First-principles data

Ru(0001)-(2×2) with 0.25 ML of O in hcp sites, C atom (bonded to 3 H and C) of intact adsorbed BuOH, coverage 0.99 per nm²
functional: r²SCAN on r²SCAN+rVV10 geometries
atoms-in-molecules (AIM) charge on C in the ground state: 0.03 e

α-cristobalite SiO2(101) with 4.9 single silanols per nm², C atom (bonded to H, 2 C and Mg; one of 7 alike) of intact adsorbed MgCp2, coverage 0.61 per nm²
functional: r²SCAN on r²SCAN+rVV10 geometries
remark: partly dissociated, with a bond stretched by over 18%
atoms-in-molecules (AIM) charge on C in the ground state: -0.23 e
Bader charge of C with the core hole (hole charge included): -1.30 e
extra electrons in the adsorbate's Bader volumes with the core hole relative to the ground state (overestimate of charge transfer): 0.06
spread of initial-state C 1s binding-energy shifts over like sites (maximum minus minimum): 0.28 eV

α-Al2O3 (0001) (hydroxylated, bridging OH: 15.3 nm⁻²), C atom (bonded to 3 H and Ga) of intact adsorbed GaMe, coverage 0.73 per nm²
functional: r²SCAN on r²SCAN+rVV10 geometries
atoms-in-molecules (AIM) charge on C in the ground state: -0.45 e
Bader charge of C with the core hole (hole charge included): -1.21 e
extra electrons in the adsorbate's Bader volumes with the core hole relative to the ground state (overestimate of charge transfer): 0.15

p(2×1)-O/Mo(110) (0.5 ML, threefold hollow), C atom (bonded to 3 H and N; one of 8 alike) of intact adsorbed Hf(NMe2)4, coverage 0.89 per nm²
functional: r²SCAN on r²SCAN+rVV10 geometries
remark: partly dissociated, with a bond stretched by over 18%; at best metastable, as a reacted form is lower
atoms-in-molecules (AIM) charge on C in the ground state: 0.39 e
spread of initial-state C 1s binding-energy shifts over like sites (maximum minus minimum): 0.54 eV

bare monoclinic HfO2(-111), C atom (bonded to 3 H and Ga; C-Ga 1.99 Å) of intact adsorbed GaMe3, coverage 0.76 per nm²
functional: r²SCAN on r²SCAN+rVV10 geometries
atoms-in-molecules (AIM) charge on C in the ground state: -0.37 e
Bader charge of C with the core hole (hole charge included): -1.20 e
extra electrons in the adsorbate's Bader volumes with the core hole relative to the ground state (overestimate of charge transfer): 0.13

clean (100) surface of silicon with p(2×2) ordering of buckled dimers, C atom (bonded to 3 H and In; one of 3 alike) of intact adsorbed InMe3, coverage 0.85 per nm²
functional: r²SCAN on r²SCAN+rVV10 geometries
remark: at best metastable, as a reacted form is lower
atoms-in-molecules (AIM) charge on C in the ground state: -0.30 e
Bader charge of C with the core hole (hole charge included): -1.20 e
extra electrons in the adsorbate's Bader volumes with the core hole relative to the ground state (overestimate of charge transfer): 0.17
spread of initial-state C 1s binding-energy shifts over like sites (maximum minus minimum): 0.27 eV

p(2×2)-O/Ir(111) (0.25 ML, fcc hollow), C atom (in C4H10Al; bonded to 2 H, C and Al) of reacted AlEt3 (split into C4H10Al (on Ir and O) and C2H5 (on O)), coverage 0.98 per nm²
functional: r²SCAN on r²SCAN+rVV10 geometries
remark: other products may be lower
atoms-in-molecules (AIM) charge on C in the ground state: -0.63 e
Bader charge of C with the core hole (hole charge included): -1.29 e
extra electrons in the adsorbate's Bader volumes with the core hole relative to the ground state (overestimate of charge transfer): 0.43

4H-SiC, C_i-P_C complex, 4H polytype, charge +1, on the C site with 4 Si at 1.89 Å
functional: r2SCAN
Bader atomic charge at a single C site (distance to defect centre: 4.2 Å): -2.69 e